DFT results

| crystal | space group | case | theory | remark | result |
|---|---|---|---|---|---|
| Hf2NbS3Te3 | P3m1 | Sb substituting for Te (site 2 of 3), 1 in 12 | PET-OMAD-S (machine-learned potential) | doubtful: it includes the strain energy of another functional's geometry | substitution energy 1.1 eV |
| trigonal PtHf4Se6Te4 | P3m1, no. 156 | phosphorus substituting for tellurium (site 4 of 4), doped with 8.33% phosphorus | r2SCAN+D3(BJ) | - | a-axis length 3.822 Å; unit-cell edge length c 31.24 Å; mean dopant-site bond length (CN = 3) 2.536 Å; change in average atomic volume -1.523 % |
| NpSi | Cmcm | (001) surface, 6.8 Å film | r²SCAN | - | work function Φ 4.0 eV |
| tetragonal ZrHfGe2As2 | P4mm, no. 99 | neutral hafnium-on-zirconium antisite, 24 atoms per supercell | SCAN+rVV10 | - | density of states within about 0.4 eV of the Fermi energy 0.325 states/eV per atom |